Q: What does r2SCAN+rVV10 shifted to the HSE06 gap give for C13H10O4S2 (P21/m)?
A: The static refractive index n(0) is 1.89, the high-frequency relative permittivity is 3.56, the real refractive index (589 nm) is 1.99, the zero-frequency electronic birefringence Δn(0) is 0.540, the birefringence Δn at 589 nm is 0.726 and the E_onset (direct absorption, α = 1/μm) is 3.06 eV.

Q: What does r2SCAN+rVV10 shifted to the HSE06 gap give for K3Rb2CsCl6 (C2/m, No. 12)?
A: The static refractive index n(0) is 1.55, the high-frequency relative permittivity is 2.41, the real refractive index (589 nm) is 1.57, the zero-frequency electronic birefringence Δn(0) is 0.001, the birefringence Δn at 589 nm is 0.002 and the Abbe number is 50.

Q: What does r2SCAN+U shifted to the HSE06 gap give for NiYb2BaO5 (Immm, No. 71)?
A: The static refractive index n(0) is 2.00, the high-frequency relative permittivity is 4.01, the real refractive index (589 nm) is 2.06, the zero-frequency electronic birefringence Δn(0) is 0.080, the birefringence Δn at 589 nm is 0.105 and the Abbe number is 23.

Q: What does r2SCAN+rVV10 shifted to the HSE06 gap give for C11H9BrN2O2 (P-1, No. 2)?
A: The static refractive index n(0) is 1.85, the high-frequency relative permittivity is 3.41, the real refractive index (589 nm) is 1.92, the zero-frequency electronic birefringence Δn(0) is 0.535, the birefringence Δn at 589 nm is 0.640 and the Abbe number is 16.

Task: estimate the r2SCAN+rVV10 shifted to the HSE06 gap result for Rb3TeS2 (P-62m, No. 189).
Answer: static refractive index n(0) 1.95, high-frequency relative permittivity 3.80, real refractive index (589 nm) 2.11, zero-frequency electronic birefringence Δn(0) 0.500, birefringence Δn at 589 nm 0.760 and E_onset (direct absorption, α = 1/μm) 2.94 eV

Q: What does r2SCAN shifted to the HSE06 gap give for BiNa2SbS4 (P2/m, No. 10)?
A: The static refractive index n(0) is 2.97, the high-frequency relative permittivity is 8.81, the real refractive index (589 nm) is 3.44, the zero-frequency electronic birefringence Δn(0) is 0.269, the birefringence Δn at 589 nm is 0.411 and the E_onset (direct absorption, α = 1/μm) is 2.20 eV.

Q: What does r2SCAN shifted to the HSE06 gap give for RbPaWO6 (Imma)?
A: The static refractive index n(0) is 2.02, the high-frequency relative permittivity is 4.08, the real refractive index (589 nm) is 2.09, the zero-frequency electronic birefringence Δn(0) is 0.025, the birefringence Δn at 589 nm is 0.022 and the Abbe number is 19.

Task: estimate the r2SCAN shifted to the HSE06 gap result for HfCaGeO5 (C2/c, No. 15).
Answer: static refractive index n(0) 1.83, high-frequency relative permittivity 3.35, real refractive index (589 nm) 1.85, zero-frequency electronic birefringence Δn(0) 0.049, birefringence Δn at 589 nm 0.054 and Abbe number 49